hydroxylated monoclinic HfO2(-111), with 2.3 terminal OH and 2.3 bridging OH per nm², MoF6 adsorbed, 1.31 nm² cell, gas at 10 Pa by transition-state theory on rev-vdW-DF2//r2SCAN+rVV10 (remark: not checked against measurements; includes a rearrangement of the surface; the adsorbed molecule has a nearly broken bond; the reference surface relaxed to a lower form) => log10 of the equilibrium fractional coverage by the intact molecule, ignoring reactions (250 °C) 0.0